Within RPBE ΔSCF on r2SCAN+rVV10 geometries, an O atom (bonded to 3 Ru of the surface) of the adsorbed product of the step MoO2Cl2 → MoOCl2* + O* on pristine ruthenium (0001) substrate (adsorbed at an areal density of 0.99/nm²) (remark: not checked against measurements; the product may have lower forms) is found to have a core-level O 1s binding-energy shift (relative to O bonded to Mo in gaseous MoO2Cl2, after adding the adsorbate-free surface's work function) of -2.92 eV. SiCl4 adsorbed on TiN(111), with a full layer of O in the places of the next N (coverage 1.08 per nm², intact) was studied in rev-vdW-DF2 (remark: not checked against measurements; an idealized termination), where its adsorption energy (negative if bound) equals -0.36 eV. Within r2SCAN+rVV10, polar orthorhombic (Pca21) HfO2 with Ca on 3.12% of the cation sites and compensating vacancies on 1.56% of the O sites (stress-free, one quasi-random Hf31CaO63 cell, single domain, axis 1 the long one and 3 along the polarization as counted from fluorite) (remark: not checked against measurements) is found to have an elastic constant C11 of 395 GPa, an elastic constant C22 of 400 GPa, an elastic constant C33 of 397 GPa, an elastic constant C23 of 131 GPa, an elastic constant C13 of 120 GPa and an elastic constant C12 of 154 GPa. Within rev-vdW-DF2, adsorbed Co(CH3N(CH2)CH2CH2N(CH3)CH3)Cl2 on the mixed Co–Si-terminated (100) facet of CoSi is found to have a Co-N bond length within the adsorbate of 2.30 Å, a longest C-N bond length within the adsorbate of 1.51 Å, a C-C bond length within the adsorbate of 1.52 Å and a longest Co-Cl bond length within the adsorbate of 2.42 Å. Within RPBE//r2SCAN+rVV10, the reaction O-Sn(NMe2)3* + NH2 → O-Sn(NMe2)2(NMeCH2)* + NH3 (hydrogen abstraction by a radical; following O-H* + Sn(NMe2)4 → O-Sn(NMe2)3* + HNMe2; the grafted Sn is bonded to one O of the surface) on α-cristobalite SiO2(101) with 4.9 single silanols per nm² (1.63 nm² cell) (remark: not checked against measurements) is found to have an adsorption energy before reaction (negative if bound) of -0.09 eV, a reaction energy (from the separated reactants to the separated products) of -0.89 eV, a reaction energy (from the separated reactants to the adsorbed products, before desorption) of -0.82 eV and a desorption energy of the gaseous product of -0.07 eV. Within r2SCAN meta-GGA, an H atom (neighbours Ga at 1.72 Å (which has 3 O), In at 1.83 Å (4 O); nearest O at 2.65 and 2.75 Å) at an O vacancy holding one H (charge -1; as H on metal; the missing O was bonded to 2 In, 1 Ga and 1 Zn; nearest metals Ga at 1.8 Å, In at 1.9 Å, Zn at 2.6 Å, In at 3.0 Å and Ga at 3.6 Å) in amorphous phase of In-Ga-Zn-O with 1:3:2 cation stoichiometry (remark: such values missed their lab check, which had only other elements; a learned potential made the glass; it may ionize in a larger cell; metals trap two of the electrons, and in HSE06 such forms are almost never as stable as charge +1) is found to have a quadrupole coupling C_Q of ²H of 0.065 MHz and a field-gradient asymmetry η of 0.36. Within DFT (PBEsol), Al_Lu–V_Lu defect complex in Al2Lu [Fd-3m, no. 227] (remark: not checked against measurements) is found to have a binding energy (positive if they attract) (Lu vacancy and Al on Lu's site) of -0.08 eV. Si(110), with one H on each top Si atom, after replacing 0.8 H per nm² by Cl (1.25 nm² cell) was studied in r2SCAN+rVV10 (remark: from a provisional projection), where its mean Cl-Si ICOHP (added Cl bonded to 1 Si) equals -6.68 eV and its mean Cl-Si bond order ICOBI (added Cl bonded to 1 Si) equals 0.85.